Computed values

Si vacancy near the 4H-SiC/nitrided SiO2 interface, polar faces, 3.2 Å into the 4H-SiC from interface 1, the Si face, (0001), of 4H-SiC against nitrided SiO2, at a site bonded to 4 C | DFT-HSE06 (remark: one site in one model; a metastable level; this method missed its lab check) | thermodynamic charge-state transition energy (-1/-2) measured from the valence band top of 4H-SiC: 2.10 eV | -1/-2 transition level below the CBM of 4H-SiC: 1.03 eV | trap energy ET − EV for the -1/-2 transition, with respect to the a-SiO2 valence band: 4.63 eV | E_CBM(a-SiO2) − ε(-1/-2): 2.85 eV